With LAK ΔSCF on r2SCAN geometries, we obtain for a Zn atom (neighbours O at 1.87, 1.92, 2.03 and 2.48 Å; nearest metal In at 2.77 Å; 2.54 Å from the defect) at an O vacancy (charge +2; the missing O was bonded to 4 Zn; nearest metals Zn at 2.2 Å, Zn at 2.4 Å, Zn at 2.5 Å, Zn at 2.8 Å and Zn at 3.5 Å) in amorphous In-Zn mixed oxide with a molar In-to-Zn ratio of 1:3 (remark: not checked against measurements; a learned potential made the glass; without the cell's charged background, about 0.2 eV higher per unit of positive charge) a ΔE$_{B}$(Zn 2p) with respect to the pristine-film Zn average of 0.78 eV.